{"compound": "unmodified copper (100)", "system": "ordered monolayer of C6H6O (R-OH → RO* + ½ H2, R = phenyl), 3.94 molecules per nm², 2 per cell", "method": "optB88-vdW on rev-vdW-DF2 geometries", "remark": "not checked against measurements", "per-molecule reaction energy ΔE_r (from the uncoated surface and gaseous reactant, ΔE_r < 0 favorable) [eV]": -0.99}
{"compound": "decomposition of HCOOH* to HCOO* + H* over Rh(111) in the presence of coadsorbed cyclopentadienyl (Cp) at 1.3 nm⁻²", "system": "1.57 nm² cell", "method": "rev-vdW-DF2", "remark": "this method missed its lab check on clean surfaces' barriers", "reaction barrier measured from the adsorbed reactant [eV]": 0.24, "activation energy of the reverse reaction from the separately adsorbed products [eV]": 1.04}
{"compound": "amorphous In-Ga-Zn-O (In:Ga:Zn = 2:1:2)", "system": "O atom (bonded to 1 In, 1 Ga and 1 Zn; 3.19 Å from the defect) at two interstitial H from a split H2 (charge 0; as one H on metal and a hydroxyl; the metals nearest to either H are In at 1.9 Å, Zn at 2.4 Å, Zn at 2.4 Å, Zn at 2.5 Å and Zn at 2.5 Å)", "method": "r2SCAN meta-GGA", "remark": "such values missed their lab check; a learned potential made the glass", "¹⁷O C_Q [MHz]": 5.14, "electric-field-gradient (EFG) asymmetry η": 0.37}
{"compound": "the reaction SiH2I2* → SiHI2* + H* on Co/Si-terminated CoSi(100) precovered with 4.3 PF3 per nm²", "system": "1.17 nm² cell", "method": "optB88-vdW//rev-vdW-DF2", "remark": "not checked against measurements", "reaction energy E_rxn, non-interacting separate adsorbates [eV]": 0.03}
{"compound": "Au(111) (clean surface)", "system": "surface Au atom (bonded to 9 Au, and to Ti of the adsorbate; level with the adsorbate-free surface's top heavy atom; one of 3 alike) beside the adsorbed product of the step TiCl4 → TiCl3* + Cl*, coverage 0.86 per nm²", "method": "RPBE ΔSCF on r²SCAN+rVV10 geometries", "remark": "its lab check passed, but had no case like this; the real surface's full reconstruction is left out; the product may have lower forms", "Au 4f7/2 BE (vs. E_F, one-point calibration to experiment) [eV]": 83.79, "ΔE_B(Au 4f7/2) relative to the substrate line [eV]": -0.15}
{"compound": "bare MgO(100) surface", "system": "surface Mg atom (bonded to 5 O, and to C of the adsorbate; 0.2 Å above the adsorbate-free surface's top heavy atom) beside intact adsorbed hexafluorobutadiene, coverage 0.71 per nm²", "method": "r²SCAN ΔSCF on r²SCAN+rVV10 geometries", "remark": "its lab check passed, but had no case like this; its calibration, in a metal, may not carry over; at best metastable, as a reacted form is lower", "Mg 2p3/2 binding energy (referenced to the vacuum level of the adsorbate-free surface, calibrated to one measured line) [eV]": 53.88}
{"compound": "Ge(100)-(2×1) with singly Cl-capped dimer atoms and 18.8 O/nm² adsorbed", "system": "1.28 nm² cell", "method": "r²SCAN+rVV10", "remark": "a rebuilt layer, which a real surface needn't reach; this method missed its lab check on level shifts", "vacuum level shift relative to the unmodified surface, referenced to the electrostatic potential deep in the slab [eV]": -0.19}
{"compound": "amorphous SiO2 with a surface OH density of 4.1 nm⁻²", "system": "band of the skeletal bend at CH bonded to two C and Hf (mixed with the skeletal bend at Hf bonded to five C and three O; bend of CH bonded to two C and Hf; 2 modes per cell) at the reacting site after the step O-H* + (O)2Hf(C5H5)(NMe2)* → (O)3Hf(C5H5)* + HNMe2 (earlier: HfCp(NMe2)3 binds at O-H and loses NMe2 as HNMe2, then the grafted group loses NMe2 as HNMe2 to another O-H), 1.5 nm² cell", "method": "DFT (PBEsol)", "remark": "such values missed their lab check in r2SCAN+rVV10; one small patch, and a learned potential made the glass; the product may have lower forms", "intensity-weighted mean harmonic frequency [cm-1]": 830}
{"compound": "ZB AlN containing 12.5% strontium and 12.5% germanium (cation basis)", "system": "stress-free, one quasi-random Al36Sr6Ge6N48 cell", "method": "HSE06 on r²SCAN+rVV10 geometries", "remark": "not checked against measurements", "relative energy with respect to the wurtzite phase [meV per formula unit]": 35.3}
{"compound": "6-coordinate surface site on α-AlF3(01-12)", "system": "reaction Al(dmae)3* → Al vacancy + Al(dmae)3(g) (dmae = 2-dimethylaminoethoxide) at a top Al atom (originally bonded to 6 F), 1.92 nm² cell", "method": "RPBE//r²SCAN+rVV10", "remark": "not checked against measurements; a state may be metastable", "E_des(etch product) [eV]": 1.23}
{"compound": "P21/c HfO2 with 6.25% of the cations replaced by Ba and 12.5% by Nb", "system": "stress-free, one quasi-random Hf26Nb4Ba2O64 cell", "method": "DFT-LDA", "remark": "not checked against measurements", "calculated band gap E_g (counting any defect levels) [eV]": 2.6}
{"compound": "Si-O bond cleavage in Si(OH)2F-OH by H2F3⁻ in aqueous solution", "system": "3 further explicit waters, etchant at 1 mol/L, associative path", "method": "ωB97M-V/SMD//B3LYP-D4", "remark": "this method missed its lab check", "ΔE_el(separated reactants → product complex) [kJ mol⁻¹]": -93.9}
{"compound": "the gas-phase dissociation HfH(NMe2)2⁺ → HfH(NMe2) + NMe2⁺ (rearranged)", "method": "ωB97M-V//ωB97X-D3(BJ)", "remark": "not checked against measurements; the spin-orbit correction may lower a closed shell slightly too much", "ΔE_diss(0 K) [eV]": 3.98}
{"compound": "4H-SiC", "system": "complex formed by Be substituting for Si and Ti substituting for Si, 4H polytype, charge 0, spin 1, on the hexagonal site of Si and the quasi-cubic site of Si, about Cs symmetry, nucleus: C with 1 Be at 1.79 Å, 2 Si at 1.85 Å and 1 Ti at 2.01 Å, 3.03 Å from the atom with the most spin", "method": "DD-PBE0 on HSE06 geometries", "isotropic HFCC for ¹³C [MHz]": 17.3, "axial component b of the carbon-13 hyperfine tensor (A∥ = a + 2b) [MHz]": 12.4, "atomic spin population (Voronoi partitioning) [electrons]": 0.278}
{"compound": "atomic Si adsorbed on Si-terminated C54-TiSi2(111) precovered with 8.8 Si per nm²", "system": "1.82 nm² cell", "method": "optB88-vdW//rev-vdW-DF2", "remark": "the same calculation in rev-vdW-DF2 missed its lab check on clean surfaces; the surface itself rearranges; the search may have missed a lower arrangement of the layer; the clean surface's cell may differ in width", "change in adsorption energy relative to the clean surface (positive = weaker binding) [eV]": -0.13}
{"compound": "β-Si3N4", "space_group": "P63/m", "system": "Al on Si's site next to Hf on Si's site, charge 0, spin 1/2, about Cs symmetry, nucleus: N with 3 Si at 1.75 to 1.77 Å, 2.83 Å from the atom with the most spin, mean of 2 alike", "method": "HSE06 hybrid DFT", "¹⁴N isotropic hyperfine coupling constant [MHz]": 8.06, "¹⁴N dipolar HFCC A_dip (A∥ = A_iso + 2A_dip) [MHz]": 5.85, "¹⁴N nuclear quadrupole coupling constant [MHz]": -1.21, "EFG asymmetry (V_xx − V_yy)/V_zz": 0.12, "atomic spin population (Voronoi partitioning) [electrons]": 0.103, "spin-up minus spin-down s occupation in the atom's PAW sphere [electrons]": 0.004}